Simulation summary

PBEsol ΔSCF on r2SCAN+rVV10 geometries gives a surface Hf atom (bonded to 6 O, and to O of the adsorbate; 1.4 Å below the adsorbate-free surface's top heavy atom) beside intact adsorbed MoO2Cl2 on clean (1̄11)-oriented monoclinic HfO₂ surface (coverage 0.76 per nm²) (remark: its lab check passed, but had no case like this; less sure for a transition metal in a compound) a Hf 4f7/2 CLS relative to the substrate component of -0.06 eV.